| Compound | Space group | Method | Specific surface energy [J m⁻²] |
|---|---|---|---|
| (101)-oriented Co4SiP3 surface | Pm | DFT (r2SCAN) | 1.84 |